crystal	system	method	remark	length of the new Ge-Cl bond in the product [Å]	length of the new Si-H bond in the product [Å]
Cl-terminated Si₀.₅Ge₀.₅(100)-(2×1) with one Cl per dimer atom	etch step (*Ge)(*Si)GeCl2 + HCl(g) → (*Ge)GeCl3 + *SiH (HCl breaking the Ge-Si back bond; once the site has reacted with 1 HCl), at the Ge (initially Cl 2.17/2.18 Å, Si 2.41 Å, Ge 2.45 Å) where the 2.41 Å bond breaks, 1.22 nm² cell area	r²SCAN+rVV10	includes the strain of a crowded layer; one random arrangement of the alloy	2.15	1.48